DFT results

- Pt3Se2 (R32, #155): r2SCAN meta-GGA C_abs/V of a small sphere in water (400–700 nm) 18 μm²/μm³, C_abs/V of a small sphere in water (700–1350 nm) 4.0 μm²/μm³
- Mg4Rh (I4/m, #87): r2SCAN meta-GGA C_abs/V of a small sphere in water (400–700 nm) 12 μm²/μm³, C_abs/V of a small sphere in water (700–1350 nm) 5.7 μm²/μm³
- TiAg2Zn4 (Cmmm, #65): r2SCAN meta-GGA C_abs/V of a small sphere in water (400–700 nm) 10 μm²/μm³, C_abs/V of a small sphere in water (700–1350 nm) 4.2 μm²/μm³
- Ag2Au7Ga2 (Immm, #71): r2SCAN meta-GGA C_abs/V of a small sphere in water (400–700 nm) 22 μm²/μm³, C_abs/V of a small sphere in water (700–1350 nm) 2.4 μm²/μm³
- Sr2Ni4ZnSb3 (P-4m2, #115): r2SCAN meta-GGA C_abs/V of a small sphere in water (400–700 nm) 27 μm²/μm³, C_abs/V of a small sphere in water (700–1350 nm) 7.3 μm²/μm³
- MgAu6Al5 (Cmmm, #65): r2SCAN meta-GGA C_abs/V of a small sphere in water (400–700 nm) 7.1 μm²/μm³, C_abs/V of a small sphere in water (700–1350 nm) 1.8 μm²/μm³
- Rh5Ir (Cmmm, #65): r2SCAN meta-GGA C_abs/V of a small sphere in water (400–700 nm) 6.3 μm²/μm³, C_abs/V of a small sphere in water (700–1350 nm) 1.5 μm²/μm³
- VWMoRu (F-43m): r2SCAN meta-GGA C_abs/V of a small sphere in water (400–700 nm) 7.5 μm²/μm³, C_abs/V of a small sphere in water (700–1350 nm) 3.5 μm²/μm³